Computed values

Within HSE06, O vacancy decorated with 2 F atoms near the amorphous HfO2/amorphous In2O3 interface (at a depth of 1.0 Å in amorphous HfO2 from interface 1) (remark: one site in one model; a lower structure may be missing; not checked against measurements) is found to have a dissociation energy into 2 separate interstitial F atoms 5.1 Å into amorphous HfO2 (positive if bound), Fermi level at the valence band maximum of amorphous In2O3 of 3.54 eV, a binding energy (positive if bound) relative to 2 separate atoms of interstitial F 5.1 Å into the amorphous HfO2, Fermi level at mid-gap of amorphous In2O3 of 3.54 eV and a binding energy relative to 2 separated F interstitials 5.1 Å deep in amorphous HfO2 (positive for binding), with the Fermi level at the a-In2O3 CBM of 3.54 eV.